| formula | space group | system | theory | remark | result |
|---|---|---|---|---|---|
| Y2Pt3CuGe4 | P-4m2, tetragonal | neutral Y_Pt (5-fold site), periodic cell with 30 atoms | DFT-r2SCAN | - | density of states within about 0.4 eV of the Fermi level 0.365 states/eV per atom |
| Ta2WMo3N4 | P4mm, tetragonal | (110) face, 8.5 Å thick layer | BEEF-vdW | doubtful: it includes the strain energy of another functional's geometry | surface energy 2.08 J/m2 |
| Ga3Al2PSb4 | R3m | (11-20) surface, 4.2 Å film | DFT-PBEsol | - | electron affinity 3.84 eV |
| Ac2SnAt2 | - | As_Sn in a sheet, sublattice concentration 1/7 | DFT-PBEsol | doubtful | work function 4.02 eV |
| In2BiSbTe4 | P2/m, monoclinic | neutral Va_Te (next to 1 Bi, 3 In and 2 Sb), 32 atoms per supercell, pure elements as reference | WC | doubtful: it includes the strain energy of another functional's geometry | defect formation energy 1.35 eV |
| Sc2ZrPd3 | P4/mmm, tetragonal | neutral Va_Zr, 24 atoms per supercell, pure elements as reference | DFT-PBEsol | doubtful | defect formation energy 2.07 eV |
| In12GaSn3 | P4/mmm | - | DFT-r2SCAN | - | lattice constant a 4.879 Å; lattice constant c 17.45 Å |
| TiRuNiAl | Pmmm | Ir substituting for Ru, 1 in 8 | r2SCAN+rVV10 | - | density of states within about 0.4 eV of the Fermi level 0.664 states/eV per atom |